Calculations on the (110) surface of V2TaNb2C5 (space group C2/m) (11.6 Å film) with r2SCAN meta-GGA yield a workfunction of 4.20 eV. Calculations on substitutional Pd on the Li site (Pd(Li)) in LiBa2AgP2 (space group P-6m2, No. 187) (1 in 4) with r2SCAN meta-GGA yield a calculated largest spacing between adjacent energy levels near the Fermi level of 0.506 eV and a calculated gap between the highest occupied and lowest unoccupied levels of 0.000 eV. With rVV10, we obtain for substitutional In on the Pt site (In(Pt)) (next to 3 Se and 3 Te) in Pt5Se6Te4 (space group P-3m1, No. 164) (1 in 20) a density of states within about 0.4 eV of the Fermi energy of 0.358 states/eV per atom. With HSE12+SOC, we obtain for YAl(001) surface (space group Cmcm, No. 63) (4.4 Å film) a workfunction of 3.44 eV. With DFT-LDA, we obtain for ZnCd4Se2S3 (space group C2, No. 5) a conduction-band effective mass of 0.08 mₑ. With r2SCAN+D3(BJ), we obtain for Zr2Sn3PtSe6Te6 (space group Cm, No. 8) an average volume per atom of 27.7 Å3/atom. Calculations on a neutral Cu-on-Ti antisite defect (Cu(Ti)) (next to 4 Cu and 8 Ti) in Ti3Cu (space group P4/mmm, No. 123) (32-atom cell) with optB88-vdW (remark: doubtful: the average over energy may be far from the value at the Fermi level itself, and can even change the other way) yield a density of states within about 0.4 eV of the Fermi energy of 1.068 states/eV per atom. Calculations on CdIn4As4Se(11-20) surface (space group R3m, No. 160) (6.5 Å film) with HSE06 hybrid DFT yield a mean NN distance of 2.611 Å, a film thickness measured between the outermost atomic centers of 4.828 Å and a minimum interatomic distance of 2.560 Å. Calculations on the (100) surface of HgTlCl (space group P4/nmm) (4.4 Å film) with r2SCAN meta-GGA yield an electron affinity (EA) of 2.84 eV. With r2SCAN meta-GGA, we obtain for substitutional vanadium on the W site in α-tungstia (space group P4/nmm, No. 129) (1 in 8) (remark: doubtful) a M_tot per cell of 0.117 μ_B and a maximum local spin moment of 0.052 μ_B. Calculations on Ni6CuIn5 (space group P-6m2) with HSE06 hybrid DFT yield a density of states within about 0.4 eV of the Fermi energy of 0.314 states/eV per atom. With AM05, we obtain for the (100) surface of MgMnPd6 (space group I4mm) (9.7 Å film) a calculated E_gap of 0.00 eV. Calculations on substitutional Ga on the Si site (Ga(Si)) in AgAlSiO4 (space group I-4, No. 82) (1 in 5) with TM yield a M_tot per cell of 1 μ_B and a maximum local spin moment of 0.115 μ_B. Calculations on MnFe5Sn2 (space group Amm2, No. 38) with PBEsol+DMFT yield a highest long-lived on-site d-electron moment in the paramagnetic (PM) phase of 2.662 μ_B and a largest unscreened (instantaneous) d-shell local moment of 3.061 μ_B. Calculations on MnFe2Pt2Ni5 (space group P4/mmm, No. 123) with vdW-DF2 yield a density of states within about 0.4 eV of the Fermi energy of 1.375 states/eV per atom, a spin polarisation near the Fermi level of -13.41 % and a maximum local spin moment of 2.572 μ_B. With r2SCAN+rVV10, we obtain for Ga2PbBr6 (space group R3, No. 146) a calculated largest spacing between adjacent energy levels near the Fermi level of 2.902 eV and a calculated gap between the highest occupied and lowest unoccupied levels of 2.902 eV.